{"compound": "Mn3Cu2Mg3", "space_group": "Immm", "method": "r²SCAN", "density [g/cm³]": 4.663, "mean distance to the nearest neighbour [Å]": 2.698, "lattice constant a [Å]": 4.193, "lattice constant b [Å]": 4.210, "lattice constant c [Å]": 14.72, "mean distance from the Mg site to its 12 nearest neighbours [Å]": 2.895}
{"compound": "FeIr8", "space_group": "I4/mmm", "system": "+2% biaxial strain in the (001) plane", "method": "PBEsol", "density of states within about 0.2 eV of the Fermi level [states/eV per atom]": 0.971, "spin polarisation near the Fermi level [%]": 11.99, "largest spin moment on one atom [μB]": 2.256, "energy relative to the unstrained cell [meV/atom]": 20.13, "mean in-plane stress, positive in tension [GPa]": 11.24}
{"compound": "Sr3Ta2TiO9", "space_group": "P-3m1", "method": "r²SCAN", "density of states within about 0.4 eV of the Fermi level [states/eV per atom]": 0.230, "shear modulus (Hill average) [GPa]": 100.4, "Young's modulus (Hill average) [GPa]": 255.7, "elastic constant C11 [GPa]": 314.7, "elastic constant C12 [GPa]": 115.4, "elastic constant C13 [GPa]": 133.9}
{"compound": "PdNiSn", "space_group": "P4/nmm", "method": "PBEsol", "volume [Å³ per atom]": 15.6}
{"compound": "RbNa2Bi", "space_group": "Cmcm", "method": "HSE06", "remark": "doubtful: it includes the strain energy of another functional's geometry", "formation energy [eV per atom]": -0.42}
{"compound": "BaKP", "space_group": "F4̄3m", "system": "-1.2% (110) biaxial strain", "method": "r²SCAN", "remark": "doubtful", "electron effective mass [electron masses]": 0.28}
{"compound": "ReSnTe₄", "space_group": "C2/m", "method": "rVV10", "density of states within about 0.2 eV of the Fermi level [states/eV per atom]": 0.682, "spin polarisation near the Fermi level [%]": 1.30, "largest spin moment on one atom [μB]": 0.766}
{"compound": "RuInF6", "space_group": "R-3m", "method": "SevenNet-l3i5 (machine-learned potential)", "remark": "not the ground state", "elastic constant C11 [GPa]": 18.24, "elastic constant C12 [GPa]": 12.62, "elastic constant C13 [GPa]": 7.00, "elastic constant C33 [GPa]": 24.88, "elastic constant C44 [GPa]": 4.04}